formula & symmetry & system & functional & remark & result \\
\hline
beta-Ga2O3 & C2/m & S on O's site next to Zn on Ga's site, charge 0, spin 1/2, on the Ga site with 4 O at a mean 1.84 Å and the O site with 3 Ga at a mean 1.91 Å, about Cs symmetry, nucleus: O with 2 Ga at 1.81 to 1.87 Å and 1 Zn at 1.87 Å, 3.02 Å from the atom with the most spin, mean of 2 alike & r2SCAN on HSE06 geometries & this charge is never the stable one & quadrupole coupling eQVzz/h of ¹⁷O 5.76 MHz; net spin on the atom (in its Voronoi cell) 0.048 electrons \\
beta-silicon nitride & #176 & vacancy-carbon pair (V(N)–C(Si)), on N bonded to 3 Si at 1.73 Å on average, magnetization 1 μB per cell at charge 0 and 0 μB per cell at charge -1, not the lowest-energy form at charge -1 & HISS & such values missed their lab check & vertical emission energy if radiative (electron capture at charge 0) 0.62 eV; vertical photoionization energy (electron release from charge -1) 3.40 eV; vertical emission energy if radiative (hole capture at charge -1) 3.23 eV; vertical photoionization energy (hole release from charge 0) 6.00 eV \\
2H-MoSe2 (space group P63/mmc) with C replacing 2.08% of the Se atoms (6.7×10²⁰ cm⁻³) & - & neutral dopants periodically arranged in the layered bulk, cell fixed to the undoped r2SCAN+rVV10 one, spin-orbit interaction omitted & TASK on r2SCAN+rVV10 geometries & not checked against measurements & energy of the conduction valley at 0.25 of the way from K to H relative to the band edge (undoped host) 0.033 eV; change on doping in the energy of the conduction valley at 0.25 of the way from K to H relative to the band edge -0.020 eV; depth of the valence valley at K below the valence band edge (undoped host) 0.329 eV; change on doping in the depth of the valence valley at K below the valence band edge -0.147 eV \\
decomposition of surface-bound SiCl4 to surface-bound SiCl3 and Cl on Si-terminated IrSi(011) (b < a < c) bearing an P precoverage of 10.2 per nm² & - & slab cell with a surface area of 1.57 nm² & RPBE//rev-vdW-DF2 & DFT didn't follow the whole path; the reactant is unbound in this method, so this means little & activation barrier from the adsorbed reactant 1.12 eV \\
a-In-Zn-O (cation ratio In:Zn = 1:1) & - & O atom (of a hydroxyl; neighbours Zn at 2.01 Å (which has 3 O), In at 2.17 Å (5 O); H at 1.001 Å; 1.0 Å from the defect) at an O vacancy holding two H (charge +2; as one H on metal and a hydroxyl; the missing O was bonded to 3 In and 1 Zn; nearest metals Zn at 1.8 Å, In at 2.2 Å, In at 2.3 Å, In at 2.8 Å and In at 3.0 Å) & r²SCAN & such values missed their lab check; a learned potential made the glass; the sign means little, as η is near 1 & quadrupole coupling C_Q of ¹⁷O -4.04 MHz; field-gradient asymmetry η 0.84 \\
α-cristobalite SiO2(101) at a hydroxyl coverage of 4.9 nm⁻² (one OH per silanol Si) & - & reaction O-BCl(OH)* + H2O → O-B(OH)2* + HCl (co-reactant's ligand exchange; following O-H* + BCl3 → O-BCl2* + HCl and then O-BCl2* + H2O → O-BCl(OH)* + HCl; the grafted B is bonded to one O of the surface), A_cell = 1.63 nm² & HSE06-D3(BJ)//r2SCAN+rVV10 with a CCSD(T) cluster correction & not checked against measurements & adsorption energy before reaction (negative if bound) -0.74 eV; reaction energy (from the separated reactants to the separated products) -0.42 eV; reaction energy (from the separated reactants to the adsorbed products, before desorption) -0.75 eV; desorption energy of the gaseous product 0.32 eV \\
amorphous In-Ga-Zn-O (In:Ga:Zn = 2:1:1) & - & Ga atom (bonded to 4 O; 3.85 Å from the defect) at an O vacancy holding one H (charge +1; as H on metal; the missing O was bonded to 3 In; nearest metals In at 1.9 Å, In at 2.1 Å, In at 2.3 Å, In at 3.1 Å and Ga at 3.3 Å) & r²SCAN & not checked against measurements; a learned potential made the glass; without the cell's charged background, about 0.2 eV higher per unit of positive charge; with the core hole its sign may differ & initial-state Ga 1s binding-energy shift (relative to its element's mean in the defect-free film) -0.04 eV; initial-state Ga 1s binding-energy shift (relative to the same atom without the defect) 0.07 eV \\
thermal ALD of Cu on Cu(111) using Cu(hfac)(cod) followed by H2O & - & doses: 10 Pa for 2 s then 100 Pa for 10 s, with 5 s purges, cod: 1,5-cyclooctadiene, hfac: hexafluoroacetylacetonate & a mean-field microkinetic model on r2SCAN+rVV10//rev-vdW-DF2 (worse than guessing on published processes) & this model missed its lab check; the precursor already loosens a ligand as it lands; the model has no sink for the precursor's carbon, so any that stays limits growth; saturation is unsure, as dense layers rebuild the surface; self-limited growth, with solid C favoured; growth that counts as self-limited may still rise with the dose & net Cu growth per cycle (400 °C) 1.2 atoms/nm² \\